Simulation summary

[r2SCAN+D3(BJ)] barium acetylide in P6/mmm: average Fermi velocity = 8.114 10⁵ m/s
[GGA-PBE] Ag3Sn in Pm-3m (remark: doubtful): average Fermi velocity = 11.94 10⁵ m/s
[GGA-PBE] dhcp aluminum, P63/mmc starting geometry (remark: doubtful): average Fermi velocity = 13.03 10⁵ m/s
[GGA-PBE] CuInBi in I4mm (remark: doubtful): average Fermi velocity = 8.689 10⁵ m/s